Si dangling bond with two Ge back bonds and one Si back bond near the interface between a HfO$_2$/SiO$_2$ stack and Si$_{0.75}$Ge$_{0.25}$(001) strained to the Si lattice constant, 0.6 Å into the Si0.75Ge0.25 from interface 4, the lower (001) face of Si0.75Ge0.25 against SiO2, total charge -1, reaction: Si-H → bare Si + H in a nearby bond; HSE (remark: one path at one site in one model; the bonds that change differ from those named; this method missed its lab check); energy of the transition state relative to the neutral passivated site alone and an electron at the conduction edge of Si0.75Ge0.25 2.60 eV; energy of the final state relative to the neutral passivated site alone and an electron at the conduction edge of Si0.75Ge0.25 2.11 eV